Q: What does OFR2 give for Ca4Co4B3C (space group I4mm) (remark: doubtful: it includes the strain energy of another functional's geometry)?
A: The mixing energy relative to CaCoC and CaCoB in the P4/nmm structure is 2.512 meV atom⁻¹.